Computed values

Mo3TaCN (Imm2, #44)
functional: r²SCAN
formation energy: -0.4 eV per atom